[r2SCAN+rVV10] TaN/Al0.86B0.14N/TaN stack in short circuit ((0001)-oriented wurtzite film, Ta-terminated (111) electrodes), 8 cation planes thick, ordered alloy with zigzag chains of the rarer cation, rock-salt TaN strained to fit the film, single domain, at the interface that the polarization points toward (remark: not checked against measurements; an interface reacted; the film reconstructed here): number of contacts per unit area between film N and electrode Ta atoms = 5.4 per nm², shortest contact distance between film N and electrode Ta atoms = 2.11 Å, avg. contact length, film N to electrode Ta = 2.14 Å, number of contacts per unit area between film Al and electrode Ta atoms = 25.1 per nm², shortest contact distance between film Al and electrode Ta atoms = 2.65 Å, avg. contact length, film Al to electrode Ta = 2.98 Å